DFT (PBEsol) predicts that lithium niobate-type FeTiO₃ has a net magnetization of 0.00 μ_B/atom.

DFT (PBEsol) predicts that TiAgAl2 in R3m has an average DOS within approximately ±0.2 eV of the Fermi level of 0.676 states/eV per atom and a mean Fermi velocity ⟨v_F⟩ of 2.923 10⁵ m/s.